melt-quenched amorphous InGaZnO4 (quench rate 270 K/ps), O atom (bonded to 2 In and 1 Ga at 1.82 to 2.09 Å), quenched structure 8, no defects / r2SCAN with semicore states (remark: such values missed their lab check; a learned potential made the glass) / quadrupole coupling C_Q of ¹⁷O 5.71 MHz
amorphous In-Ga-Zn-O (In:Ga:Zn = 2:2:1), O atom (bonded to 3 In and 1 Ga; 3.00 Å from the defect) at interstitial H (charge +1; as a hydroxyl; nearest metals In at 2.5 Å, In at 2.7 Å, In at 2.7 Å, In at 2.7 Å and Zn at 2.7 Å) / r²SCAN (remark: such values missed their lab check; a learned potential made the glass; includes a lasting rearrangement of the glass) / quadrupole coupling C_Q of ¹⁷O -0.59 MHz / field-gradient asymmetry η 0.57
amorphous indium-zinc oxide (1:1 In:Zn), O atom (bonded to 3 In and 1 Zn; 3.98 Å from the defect) at an O vacancy holding two H (charge +2; as one H on metal and a hydroxyl; the missing O was bonded to 3 In and 1 Zn; nearest metals Zn at 1.9 Å, In at 2.2 Å, In at 2.2 Å, In at 2.7 Å and Zn at 3.3 Å) / LAK on r2SCAN geometries (remark: such values missed their lab check; a learned potential made the glass; the structure isn't a minimum in HSE06) / quadrupole coupling C_Q of ¹⁷O -2.26 MHz
Ga2O3 in the amorphous phase, O atom (bonded to 3 Ga at 1.85 to 1.90 Å) (the lower in coupling of 2 such), quenched structure 1, no defects / HSE06 on r2SCAN geometries (remark: such values missed their lab check; a learned potential made the glass) / quadrupole coupling C_Q of ¹⁷O 5.30 MHz